Simulation summary

Compound	Symmetry	Method	Elastic constant (C11) [GPa]	Elastic constant (C12) [GPa]	Elastic constant (C13) [GPa]	Elastic constant (C33) [GPa]	Elastic constant (C44) [GPa]
Cu6GeNbS8	P6_3mc	r2SCAN meta-GGA	97.1	51.8	43.3	117	22.3